Computed values

We ran DFT-r2SCAN on Sc2BaO (No. 6) and found that its density is 3.58 g/cm³, its energy above competing phases is 73 meV/atom, its cohesive energy is 4.77 eV/atom and its states at Fermi level is 0.55 per eV per atom.
We ran r2SCAN+rVV10 on Gd8O11(O2) (P2/m) and found that its volume is 14.1 Å³ per atom.
When InW8V (No. 160) is calculated with DFT-r2SCAN, the volume is 16.1 Å³ per atom.
We ran a fit to the RPA's screening (on r2SCAN's bands) on low-temperature monoclinic bismuth phosphate and found that its inverse range of the screening is 1.38 Å⁻¹.
When a (311)-oriented surface of Ni2NbTa3 (No. 227) (spin polarisation off) is calculated with DFT-r2SCAN, the surface energy is 2.50 J/m².
When SnGaTa (No. 129) is calculated with DFT-r2SCAN, the magnetic moment is 0.00 μB per atom.
We ran r2SCAN+rVV10 on Ga11AgO12F12 (No. 5) and found that its formation energy is -2.31 eV per atom.
When ThTe3 (P21/m) is calculated with vdW-DF-cx, the magnetic moment is 0.00 μB per atom.
We ran optB86b-vdW on As2Te2S (No. 166) and found that its volume is 25.5 Å³ per atom.
We ran DFT-r2SCAN on the (10-1) surface of TiTaFeCoAs2 (P21/m) and found that its surface energy is 1.85 J/m².
We ran DFT-r2SCAN on Be3CdTe4 (No. 215) and found that its electronic permittivity by r2SCAN is 7.08.
When WScC2 (No. 194) is calculated with DFT-r2SCAN, the shear modulus is 60 GPa and the Young's modulus is 167 GPa.
When star-of-David phase of 1T-tantalum disulfide (No. 147) is calculated with r2SCAN+rVV10, the magnetic moment is 0.00 μB per atom.
When Pd2Ti4N3 (P-3m1) is calculated with DFT-r2SCAN, the bulk modulus is 217 GPa.
When a (100)-oriented surface of In5Tl4NaSe10 (No. 87) is calculated with r2SCAN+rVV10, the ionization energy is 5.88 eV.
We ran DFT-r2SCAN on Al2PbS3 (No. 162) and found that its volume is 25.0 Å³ per atom.
When the (331) surface of Li6VO5Cl (F-43m) is calculated with DFT-r2SCAN, the surface energy is 0.67 J/m².
We ran the study of a defect (r2SCAN+rVV10, against HSE06's band edges, with one trapped carrier's self-interaction removed) on Li on Be's site in CsRbBeSiTe4 (C2) and found that its dopant's formation energy in mid-gap is -0.06 eV.
We ran DFT-r2SCAN on Ti12Zr6PtPb17O54 (No. 6) (remark: with spin-orbit coupling) and found that its energy above competing phases is 43 meV/atom.
We ran r2SCAN+rVV10 on Sc5PbB8Bi (P3m1) and found that its mean surface energy of the equilibrium shape is 0.71 J/m², its share of the equilibrium shape on its main form of face is 78 %, its flatness of the equilibrium shape is 6.3, its elongation of the equilibrium shape is 1, its sphericity of the equilibrium shape is 0.55 and its formation energy of a 5 nm particle is -0.623 eV per atom.
We ran a search for hops corrected in HSE06 (with a learned potential, which alone relaxed some or all structures) on CrAlO3 (No. 155) and found that its migration barrier for interstitial Cu along the easiest path, by HSE06 is 2.59 eV.
When CuNi2Nb (No. 139) is calculated with DFT-r2SCAN, the density is 9.16 g/cm³, the energy above competing phases is 58 meV/atom, the cohesive energy is 5.05 eV/atom and the states at Fermi level is 0.71 per eV per atom.
We ran DFT-HSE06 on MoSb2O8 (No. 13) and found that its calculated least direct gap is 3.41 eV.
When Mg3MnO4 (Cmmm) is calculated with r2SCAN+U, the magnetic moment is 0.00 μB per atom.